First-principles data

| crystal | space group | case | theory | remark | result |
|---|---|---|---|---|---|
| CuAlTeS(101) surface | I212121 | - | HSE06, as a correction to r2SCAN+rVV10 | from the mean of two faces 0.6 eV apart | IP_HSE06 5.78 eV; depth of the HSE06 conduction band edge below the vacuum level at the most stable surface 4.01 eV |
| RaSi4O9 | P-6c2 | - | r²SCAN | with most of the surface rearranged | elongation ratio of the Wulff shape 1; ECS flatness 1.1; area-weighted mean surface energy from the Wulff construction 1.159 J m-2; formation energy at a particle size of 5 nm -2.958 eV per atom; equilibrium crystal shape (ECS) sphericity Ψ 0.92 |
| β-MnO2 | P42/mnm | neutral vacant O site (Vac(O)) | r²SCAN | - | net magnetic moment of the vacancy supercell relative to the pristine supercell 0.00 μB |
| Y12Co6Ag | Im-3 | - | r²SCAN | - | mass density 5.56 g cm⁻³; energy relative to competing phases 32 meV per atom; atomization energy per atom 4.32 eV per atom; Fermi-level density of states 0.84 per eV per atom |
| NaCuSe2(010) surface | Pnnm | - | r²SCAN | - | surface energy γ 0.22 J m-2 |
| RhPt2(012) surface | Immm | - | r²SCAN | - | surface energy γ 1.99 J m-2 |
| Zr4BN3(01-18) surface | R-3m | - | r2SCAN+rVV10 | - | surface energy γ 1.75 J m-2 |
| GeSb3Se6 | R3 | (01-18) surface | r²SCAN | - | surface energy γ 0.11 J m-2 |